DFT results

When Fe3MnSi4 (space group #146) is calculated with MACE-MPA-0 (machine-learned potential), the lowest ω_opt(Γ) (< 0 if imaginary) is 161.9 cm^-1.

We ran GFN1-xTB (tight binding) on MgPb5SeTe5 (space group #156) and found that its lowest ω_opt(Γ) (< 0 if imaginary) is 34.96 cm^-1.